With r2SCAN with HSE06 band edges, we obtain for the Ag/InGaAs2(110) interface (remark: this method failed a lab check: a barrier's change between two contacts on one III–V crystal; this method failed a lab check: a barrier's change between two nitrides or other such compounds on Si or Ge) an electron barrier of 0.156 eV and a hole barrier of 0.363 eV. In experiments on Ni on ZrO2, the Schottky barrier for electrons is 3.2 eV (ALD film on (100) Si, internal photoemission). Calculations on a film of Ni(001) on baddeleyite-type ZrO2(−111) with r2SCAN+rVV10 with HSE06 band edges yield an electron barrier of 1.79 eV. With r2SCAN+rVV10 with HSE06 band edges, we obtain for tetragonal Pt3Ge(101) on hexagonal BeO(0001)B, lattice match 2 (remark: this method failed a lab check: a barrier's change between two metals on one substrate) an electron barrier of 5.75 eV and a hole barrier of 3.85 eV. Calculations on rhombohedral Bi(01-12) on hexagonal AlN(10-10) with r2SCAN+rVV10 with HSE06 band edges (remark: this method failed a lab check: a barrier's change between two metals on one substrate) yield an electron barrier of 3.10 eV and a hole barrier of 2.55 eV.